First-principles data

With DFT (r2SCAN), we obtain for Be on Ga's site next to a vacancy of O in beta-Ga2O3 (space group C2/m) (on the Ga site with 4 O neighbours at a mean 1.84 Å and the O site with 3 Ga neighbours at a mean 1.91 Å, net spin 1 μB at charge 0 and 0 μB at charge -1, in a metastable form at charge -1) (remark: one charge is never the lowest (negative U); from an extrapolated curve; such barriers missed their lab check, and real ones can be far lower) a ΔE<sub>b</sub> for electron capture, q = 0 (classical, from potential energy curves along the configuration coordinate) of 0.33 eV and a Marcus electron-capture barrier, q = 0 of 0.34 eV.
Calculations on an additional cadmium atom in the amorphous Si<sub>3</sub>N<sub>4</sub> matrix (Fermi energy at midgap) with r2SCAN+rVV10 on r2SCAN geometries (remark: not checked against measurements; a learned potential made the glass; no lower charge was tried; the guest binds to a flaw of the glass in some cells) yield an energetically favored charge state of 0.00 e.
Calculations on a substitutional copper impurity at the gallium site in hexagonal gallium(III) nitride (charge -2, atom: N with 3 Ga at 1.88 Å and 1 Cu at 2.08 Å, 2.1 Å from the defect) with DFT (r2SCAN) yield a ground-state q<sub>Bader</sub>(N) of -1.59 e and a Δq<sub>Bader</sub>(N) relative to the pristine bulk of 0.02 e.
With r2SCAN+rVV10//rev-vdW-DF2, we obtain for the reaction Ru(hfac)2(CO)2* → Ru(hfac)(CO)2* + hfac* on Ru(0001) precovered with 0.6 hfac per nm² (1.59 nm² cell, hfac: hexafluoroacetylacetonate) (remark: the same calculation in rev-vdW-DF2 missed its lab check on clean surfaces' barriers; the clean surface was searched harder than the layer; DFT didn't follow the whole path; the clean surface's value is doubtful; it binds differently on the clean surface) an E<sub>TS</sub>(covered) − E<sub>TS</sub>(clean), both relative to the gas phase of 0.00 eV.
With DFT (r2SCAN), we obtain for the tungsten interstitial in ordered Hf<sub>0.5</sub>Zr<sub>0.5</sub>O<sub>2</sub> (space group P-1) (atomically ordered alloy) a closest tungsten–oxygen distance, charge state -2 of 2.10 Å.
Calculations on a substitutional nickel impurity at the zirconium site in monoclinic zirconium oxide (charge 0, spin 1, about C1 symmetry, nucleus: O with 3 Zr at 2.05 to 2.20 Å, 4.08 Å from the atom with the most spin) with hybrid DFT (HSE06) (remark: a lower, rearranged state exists) yield an isotropic ¹⁷O HFCC of -4.59 MHz, a ¹⁷O anisotropic HFCC A<sub>aniso</sub> (A∥ = A<sub>iso</sub> + 2A_aniso) of -3.66 MHz, a local spin population from Voronoi analysis of 0.039 electrons, an atomic s spin population ρ<sub>s</sub> (PAW sphere) of 0.001 electrons and an integrated p spin density inside the atomic PAW sphere of 0.036 electrons.
With LAK with a full core hole on r2SCAN geometries, we obtain for an O atom (neighbours Zn at 2.00 Å (which has 5 O), Zn at 2.02 Å (5 O), In at 2.14 Å (6 O), In at 2.21 Å (6 O)) in amorphous mixed oxide of indium, gallium and zinc in the atomic proportions 2:3:1 (pristine structure from quench run 5, 1 eV line broadening, absolute energy scale set by the measured peak of ZnO) (remark: such values missed their lab check; a learned potential made the glass) an O K-edge absorption onset at a cross section of 0.25 Mb of 531.46 eV, an E<sub>centroid</sub> (O K-edge XAS, 528–548 eV) of 538.37 eV, a location of the 1st of 3 maxima in the O K-edge absorption cross-section of 532.7 eV, an O K-edge photoabsorption peak location (no. 2 of 3) of 537.9 eV and an E<sub>peak</sub> (O K-edge absorption, peak 3 of 3) of 541.4 eV.
Calculations on the dissociation of SiF<sub>3</sub>CH<sub>3</sub>* into SiF<sub>2</sub>CH<sub>3</sub>* and F* on the Si-terminated HfSi(210) surface (lattice parameters b < c < a) with harmonic transition-state theory on r2SCAN+rVV10//rev-vdW-DF2 (remark: the same calculation in rev-vdW-DF2 missed its lab check on barriers; DFT didn't follow the whole path) yield a log10 of the forward rate constant in s⁻¹ at 200 °C of 7.2, a log10 of the forward rate constant in s⁻¹ at 300 °C of 8.1, a log10 of the forward rate constant in s⁻¹ at 400 °C of 8.8, a log10(k<sub>rev</sub>/s⁻¹) at 300 °C, per site at unit coverages of 4.3 and a log10 of the reactive uptake coefficient per gas-surface collision at T = 300 °C of -2.3.
Calculations on an O atom (bonded to 1 Ga and 2 Zn; 3.23 Å from the defect) at an O vacancy holding one H (charge -1; as H on metal; the missing O was bonded to 1 In, 1 Ga and 2 Zn; nearest metals Ga at 1.8 Å, Zn at 2.1 Å, In at 2.4 Å, Zn at 2.7 Å and Ga at 3.2 Å) in amorphous In-Ga-Zn oxide (In:Ga:Zn = 3:2:1) with HSE06 on r2SCAN geometries (remark: such values missed their lab check; a learned potential made the glass; it may ionize in a larger cell; metals trap two of the electrons, and in HSE06 such forms are almost never as stable as charge +1; the sign means little, as η is near 1) yield a ¹⁷O quadrupolar coupling constant C_Q of -4.15 MHz.
Calculations on a surface W atom (bonded to 10 W, and to N of the adsorbate; 0.1 Å above the adsorbate-free surface's top heavy atom) beside intact adsorbed NH3 on clean W(110) surface (0.88 nm⁻² coverage) with PBEsol ΔSCF on r2SCAN+rVV10 geometries (remark: its lab check passed, but had no case like this) yield a W 4f7/2 core-level binding energy (CLBE, Fermi-level reference, aligned to one measured peak) of 31.34 eV and a XPS chemical shift of W 4f7/2 from the substrate component of -0.05 eV.
Calculations on a complex of a substitutional strontium impurity at the hafnium site and a substitutional tantalum impurity at the hafnium site in monoclinic hafnium dioxide (space group P2<sub>1</sub>/c) (charge -2, spin 1/2, about C1 symmetry, nucleus: Hf with 7 O at 2.07 to 2.26 Å, 3.41 Å from the atom with the most spin) with r2SCAN on HSE06 geometries yield a local spin population from Voronoi analysis of 0.013 electrons.
Calculations on monoclinic (P21/c) Hf0.5Zr0.5O2 with Al on 9.38% of the cation sites and V on 9.38% of the cation sites (stress-free, one quasi-random Hf13Zr13Al3V3O64 cell) with r2SCAN+rVV10 yield an average QTAIM atomic charge of Al of 2.59 e, an average QTAIM atomic charge of Hf of 2.72 e, an average QTAIM atomic charge of Zr of 2.68 e, an average QTAIM atomic charge of V of 2.36 e and an average QTAIM atomic charge of O of -1.33 e.